Computed values

Compound  Space group  Case  Method  Longitudinal speed of sound in a polycrystal [km/s]  Transverse speed of sound in a polycrystal [km/s]  Elastic Debye temperature [K]
Cs4Pd2Te3Se  #36  Cm order with 50% unlike pairs  DFT (PBEsol)  2.363  1.018  104.4